DFT results

Formula & Space group & System & Functional & IP [eV] \\
\hline
antimony telluride & R$\bar{3}$m & two-dimensional crystal, 3 monolayers & PBE+D3(BJ) & 4.56 \\